## InGeS3 (space group P-31m), free-standing 2D crystal, 2-layer stack
r2SCAN+D3(BJ) results
EA: 4.62 eV